Computed values

With r2SCAN+U, we obtain for Ni3IrO5 in P21/c a formation energy from the elements of -1.10 eV/atom.
With r2SCAN+rVV10, we obtain for LaCr2As3 in P63/mmc a formation energy from the elements of -0.80 eV/atom.